formula & symmetry & system & functional & remark & result & expt. \\
\hline
NiW & - & (110) film, about 9 Å thick, with Ru for the outermost W & DFT-r2SCAN & - & work function 4.67 eV & - \\
(001)-oriented NiH surface & #225 & slab thickness = 7.4 Å & DFT-PBEsol & - & work function 4.99 eV & - \\
β-ZrNCl & - & free-standing 2D crystal, 1 monolayer & DFT-r2SCAN & - & electron affinity 4.75 eV & - \\
Bi2Sb2Se3Te3 & Cm & - & MACE-MPA-0+D3(BJ) (machine-learned potential) & - & energy of formation -0.26 eV per atom & - \\
2H-SiC & P63mc & (10-10) surface, 5.4 Å film, hydrogen-capped & DFT-r2SCAN & - & electron affinity 1.40 eV & - \\
MgO2 & R-3m & (11-20) surface, 7.9 Å film & DFT-PBEsol & - & surface energy 1.51 J/m² & - \\
B19 WIr & Pmma & (100) surface, 11.1 Å film & WC & - & density of states within about 0.2 eV of the Fermi level 0.746 states/eV per atom & - \\
BN & #42 & free-standing 2D crystal, 2 monolayers & rev-vdW-DF2 & - & mean distance to the nearest neighbour 1.449 Å; height between the outermost atoms 3.322 Å; mean spacing of the layers 3.321 Å & - \\
rock-salt SnTe & - & - & DFT-r2SCAN & doubtful: it includes the strain energy of another functional's geometry & energy of formation -0.25 eV per atom & formation enthalpy = -61.2 kJ/mol (NaCl structure (B1), 298 K) \\
Mg4CaO5 & #166 & phosphorus on the oxygen site (PO) (site 2 of 3), doped with 6.67% phosphorus & DFT-PBEsol & - & net spin moment of the cell 1 μB; largest spin moment on one atom 0.305 μB & - \\
Al5Ag & #10 & - & PBE+D3(BJ) & - & density of states within about 0.2 eV of the Fermi level 0.350 states/eV per atom & - \\
ordered Mg0.5Zn0.5O & #156 & - & DFT-PBE & - & energy of formation -2.05 eV per atom & - \\
In3Sc6Y6SiN14 & #8 & - & DFT-r2SCAN & - & largest spin moment on one atom 0.251 μB & - \\
GeSiO4 & P21/c & (001) surface, 4.7 Å film & DFT-PBE & - & mean distance to the nearest neighbour 1.658 Å; distance between the film's outermost nuclei 4.012 Å; shortest distance between two atoms 1.617 Å & - \\
ordered In0.4Al0.6As & #160 & - & DFT-PBEsol & - & energy of formation -0.32 eV per atom & - \\
MoSi3C4 & P3m1 & (11-20) surface, 4.7 Å film & DFT-PBE & - & mean distance to the nearest neighbour 1.839 Å; distance between the film's outermost nuclei 3.309 Å; shortest distance between two atoms 1.769 Å & - \\
ordered HfTe1.5S1.5 & - & iodine on the sulfur site (IS) (next to 2 Hf and 1 Te) in a sheet, 1 out of 12 & DFT-PBE & - & density of states within about 0.4 eV of the Fermi level 0.205 states/eV per atom & - \\
CoPd2Ni & Pmm2 & (110) surface, 4.3 Å film & RPBE & - & density of states within about 0.2 eV of the Fermi level 1.191 states/eV per atom; spin polarisation near the Fermi level -70.58 %; largest spin moment on one atom 2.013 μB & - \\
VTaC2 & P4/mmm & - & SevenNet-l3i5 (machine-learned potential) & - & lowest optical phonon at the zone centre (negative if imaginary) 113.0 cm⁻¹ & - \\
(11-20)-oriented ordered Cd0.25Zn0.75O surface & #156 & slab thickness = 8.4 Å & DFT (LDA) & - & electron affinity 5.37 eV & - \\
(11-20)-oriented ordered Sc0.5In0.5N surface & #166 & slab thickness = 8.2 Å & DFT-r2SCAN & - & work function 4.23 eV & - \\
Li6SbAs & Amm2 & - & MACE-MPA-0 (machine-learned potential) & - & energy of formation -0.66 eV per atom & - \\
(100)-oriented ordered In0.8Ga0.2Bi surface & #119 & slab thickness = 9.6 Å & DFT-r2SCAN & - & ionization potential 4.29 eV & - \\
ordered Ge2.5Si0.5C & #156 & neutral carbon vacancy (VC) (site 2 of 2), 32-atom simulation cell, with respect to the elemental phases & MACE-MPA-0 (machine-learned potential) & - & defect formation energy -1.52 eV & - \\